Calculated properties

We ran r²SCAN on Sc2N (Fd-3m, no. 227) and found that its formation energy is -1.4 eV per atom. We ran r²SCAN on a (21-32)-oriented surface of CrCa3S5 (P63/mcm, no. 193) and found that its surface energy is 0.7 J/m². When Zn2Au4Ag5 (P-1, no. 2) is calculated with r2SCAN, intrinsic part, bands filled at 300 K, the spin Hall conductivity in r2SCAN is 331 ħ/e S/cm and the spin Hall conductivity in r2SCAN with the spin along its own flow is 146 ħ/e S/cm. When HfGe (Pnma, no. 62) is calculated with r²SCAN, the formation energy is -0.7 eV per atom. We ran Boltzmann equation in r2SCAN+rVV10, with Te's mass set to 32.1 on Cu2BeSnTe4 (I-4) (temperature: 300, mass of: Te, mass: 32.1) and found that its mean lattice thermal conductivity at 300 K by the Boltzmann equation in r2SCAN, with one element's mass changed is 9.51 W/(m K), its lattice thermal conductivity in its best direction at 300 K by the Boltzmann equation in r2SCAN, with one element's mass changed is 9.75 W/(m K), its lattice thermal conductivity in its worst direction at 300 K by the Boltzmann equation in r2SCAN, with one element's mass changed is 9.04 W/(m K), its ratio of the best direction's lattice thermal conductivity to the worst's at 300 K by the Boltzmann equation in r2SCAN, with one element's mass changed is 1.08, its mean lattice thermal conductivity with one isotope of each element at 300 K by the Boltzmann equation in r2SCAN, with one element's mass changed is 9.71 W/(m K) and its mean width of the phonons, as a share of their frequency, at 300 K by the Boltzmann equation in r2SCAN, with one element's mass changed is 1.82 %. We ran r²SCAN on SnZnTi6 (Pm-3, no. 200) and found that its largest atomic moment is 0.55 μB, its magnetisation is 0.00 T, its size of the spin polarisation at Fermi level is 0.00 % and its lead of parallel spins over the best other order is -10 meV per magnetic atom. When In3CuCa2 (P3m1, no. 156) is calculated with r²SCAN, the shear modulus is 28 GPa and the Young's modulus is 71 GPa. When a (110)-oriented surface of Mo8ZnO10 (I41md, no. 109) is calculated with r²SCAN, the surface energy is 1.8 J/m². When a (010)-oriented surface of HgNdCsSe3 (Cmcm, no. 63) is calculated with r²SCAN, the surface energy is 0.2 J/m². When NiSnB2O6 (R-3, no. 148) is calculated with r2SCAN+U, the shear modulus is 92 GPa and the Young's modulus is 236 GPa. When NbZrB3 (Cmcm, no. 63) is calculated with r2SCAN with the coupling to phonons, the Sommerfeld coefficient γ in r2SCAN is 2.00 mJ/(mol K²). We ran HSE06 on YSbSe3 (P21/m, no. 11) and found that its theoretical least direct gap is 1.76 eV. We ran r²SCAN on LaZr9O20 (P1) (remark: without LO-TO splitting) and found that its highest zone-center phonon is 711 cm⁻¹. We ran r²SCAN on InY2Si2 (P4/mbm, no. 127) (spin-orbit: if heavy) and found that its phonon-limited resistivity at 300 K along the best direction is 28.87 μΩ cm, its ratio of the highest to the lowest resistivity by direction is 1.11, its phonon-limited resistivity at 77 K by Ziman's formula in r2SCAN, with any correction for spin-orbit coupling is 4.57 μΩ cm, its rise of the phonon-limited resistivity with temperature at 300 K in r2SCAN, with any correction for spin-orbit coupling is 0.372 % per K, its Drude lifetime of the electrons at 300 K in r2SCAN, with any correction for spin-orbit coupling is 11.8 fs and its plasma energy in r2SCAN, with any correction for spin-orbit coupling is 3.65 eV. When double perovskite TaScSr2O6 (P21/c, no. 14) is calculated with r²SCAN, the magnetic moment is 0.0 μB per atom. When a (31-2)-oriented surface of NbBr4 (C2/m, no. 12) is calculated with r2SCAN+rVV10, the surface energy is 0.2 J/m².